HSE06 gives YMn2O5 (Pbam) a HSE06 Young's modulus of 239 GPa, a shear elastic modulus of 93.3 GPa and a HSE06 bulk modulus of 180 GPa.